1. α-WB [I41/amd], dilute Zr solute: r2SCAN meta-GGA solution energy of Zr -1.36 eV, heat of solution of zirconium at its solubility limit 0.76 eV, misfit volume of Zr 4.4 Å³
2. Nb2C [Pnma], dilute Zr solute: r2SCAN meta-GGA solution energy of Zr -0.19 eV, heat of solution of zirconium at its solubility limit 0.42 eV, misfit volume of Zr 3.8 Å³
3. AlTa4C3 MAX phase, dilute Zr solute: r2SCAN meta-GGA solution energy of Zr -1.88 eV, heat of solution of zirconium at its solubility limit -0.05 eV, misfit volume of Zr 2.4 Å³